| Crystal | Space group | System | Theory | Remark | Result |
|---|---|---|---|---|---|
| Al4Cu2NiPt | Pmm2, No. 25 | [001], [010] shear strain component = +4.5% | PBE | - | N(E) within ~0.2 eV of E_F 0.253 states/eV per atom; strain energy 1.934 meV/atom |
| C2HfZr | P4/mmm, No. 123 | - | PBEsol | - | N(E) within ~0.2 eV of E_F 0.143 states/eV per atom; Hill-averaged shear modulus G_H 179.7 GPa; polycrystalline Young's modulus (Hill) 433.3 GPa; elastic stiffness constant C11 477.9 GPa; elastic stiffness constant C12 151.8 GPa; elastic stiffness constant C13 106.3 GPa |
| CdCo2O3 | P3m1, No. 156 | pressurized to 16 GPa | RPBE | - | N(E) within ~0.2 eV of E_F 0.717 states/eV per atom; electron spin polarization in an energy window around E_F -30.64 %; highest spin magnetic moment among all atomic sites 2.184 μ_B |
| C2VZr | R-3m, No. 166 | - | PW91 | - | N(E) within ~0.2 eV of E_F 0.464 states/eV per atom; average electron speed at the Fermi level 3.858 10⁵ m/s |
| FeNi2Pt | R-3m, No. 166 | - | r2SCAN+rVV10 | - | N(E) within ~0.2 eV of E_F 1.003 states/eV per atom; average electron speed at the Fermi level 3.430 10⁵ m/s; electron spin polarization in an energy window around E_F -69.23 %; highest spin magnetic moment among all atomic sites 3.061 μ_B |
| MoN2V | P-6m2, No. 187 | - | PBEsol | - | N(E) within ~0.2 eV of E_F 0.484 states/eV per atom; average electron speed at the Fermi level 4.167 10⁵ m/s |
| L12 Ni3Pd | - | FM state | PBE | - | N(E) within ~0.2 eV of E_F 1.647 states/eV per atom; electron spin polarization in an energy window around E_F -80.66 %; highest spin magnetic moment among all atomic sites 0.785 μ_B |
| MoN2Ti3 | Imm2, No. 44 | ε_biax = -3% in the (100) plane | PBEsol | doubtful: the average over energy may be far from the value at the Fermi level itself, and can even change the other way | N(E) within ~0.2 eV of E_F 0.648 states/eV per atom |